First-principles data

Within vdW-DF, LaYNi4Sn2 in No. 187 is found to have a DOS within ~0.2 eV of E_F of 0.725 states/eV per atom. Within hybrid DFT (HSE06), a neutral Pd vacancy (site 2 of 4) in Mg2TaPd9 in P4/mmm (24-atom cell) is found to have a DOS within ~0.4 eV of E_F of 0.385 states/eV per atom. Sb substituting for Ti in Ti2GaN in P63/mmc (1 in 16) was studied in DFT-PBEsol, where its substitutional energy equals 4.91 eV. TaMo7Ga4C4 in No. 187 (middle pair) was studied in PET-OMAD-S (machine-learned potential), where its pair association energy (negative favors association) equals -0.012 eV. As on the Sb site (4-fold site) in Ba2Cu4GeSb3 in No. 21 (1/9 substitution) was studied in hybrid DFT (HSE06), where its substitutional energy equals 0.10 eV. Te on the Sb site in enargite-type Cu3SbS4 (1/4 substitution) was studied in DFT (r2SCAN), where its cell parameter a equals 7.538 Å, its b equals 6.534 Å, its c equals 6.298 Å, its average bond length at the dopant site (4 nearest neighbors) equals 2.636 Å and its lattice volume change on a per-atom basis equals 0.202 %. Within DFT (r2SCAN), TaTcIrAl(110) in No. 216 (10.9 Å thick film) is found to have a surface energy per unit area of 2.90 J m-2. Within hybrid DFT (HSE06), a slab model of the (0001) surface of Mg3Bi2 (about 14 Å thick, with arsenic in place of the outermost bismuth) is found to have a calculated E_g (direct) of 0.765 eV. Cu on the Pd site in VPd2Ag in No. 123 (1/16 substitution) was studied in DFT-PBEsol, where its substitutional energy equals 0.56 eV. The (100) surface of SrAuP in Immm (6.4 Å film) was studied in DFT (r2SCAN), where its mean nearest-neighbour distance equals 2.648 Å, its vertical distance between the film's topmost and bottommost nuclei equals 4.573 Å and its minimum atomic pair distance r_min equals 2.161 Å. Neutral interstitial Se in HfTiSe3Te in No. 11 (supercell size: 24 atoms) was studied in EV93, where its DOS within ~0.4 eV of E_F equals 0.307 states/eV per atom. Ti3Fe2Pd(110) in No. 123 (10.1 Å thick film) was studied in r²SCAN+rVV10, where its surface energy per unit area equals 2.59 J m-2.